Task: estimate the r²SCAN result for PtBa3O5 in P4/mbm.
Answer: site-projected magnetic moment of Pt 0.61 μB

Task: estimate the r²SCAN result for NiPd8Au2 in P-1.
Answer: site-projected magnetic moment of Ni 1.28 μB and site-projected magnetic moment of Au 0.04 μB

Q: What does r²SCAN give for RhNi15Ge4 in P4/mmm?
A: The site-projected magnetic moment of Rh is 0.97 μB.

Task: estimate the r²SCAN result for Al14Fe3Y2 in P63/mmc.
Answer: site-projected magnetic moment of Fe 0.47 μB

Q: What does r²SCAN give for Ti2NpLi3Se6 in C2/m?
A: The site-projected magnetic moment of Np is 3.60 μB and the site-projected magnetic moment of Ti is 0.92 μB.

Task: estimate the r2SCAN+U result for CsVS2O8 in R-3.
Answer: site-projected magnetic moment of V 1.58 μB

Task: estimate the r2SCAN+U result for CoPbNa2O4 in I-4.
Answer: site-projected magnetic moment of Co 2.49 μB and site-projected magnetic moment of O 0.05 μB

Q: What does r²SCAN give for VMoPt2 in P4/mmm?
A: The site-projected magnetic moment of V is 1.13 μB, the site-projected magnetic moment of Mo is -0.62 μB and the site-projected magnetic moment of Pt is -0.05 μB.

Task: estimate the r²SCAN result for Mn2Pd9Te in P4/mmm.
Answer: site-projected magnetic moment of Mn 4.20 μB and site-projected magnetic moment of Te 0.05 μB

Q: What does r²SCAN give for RuCdPb2O6 in P21/c?
A: The site-projected magnetic moment of Ru is 1.21 μB.

Q: What does r²SCAN give for ScHfCoSi2 in C2/m?
A: The site-projected magnetic moment of Co is 0.64 μB.

Q: What does r2SCAN+U+rVV10 give for MnK2Br6 in P21/c?
A: The site-projected magnetic moment of Mn is 3.57 μB.

Task: estimate the r²SCAN result for ZnTi6C in R-3.
Answer: site-projected magnetic moment of Ti 0.12 μB

Q: What does r²SCAN give for BiSr6O8 in Fm-3m?
A: The site-projected magnetic moment of Bi is 0.08 μB.

Task: estimate the r²SCAN result for RbPuO(AsO4) in C2/c.
Answer: site-projected magnetic moment of Pu 3.46 μB

Task: estimate the r2SCAN+rVV10 result for EuK2I4 in Pbam.
Answer: site-projected magnetic moment of Eu 6.93 μB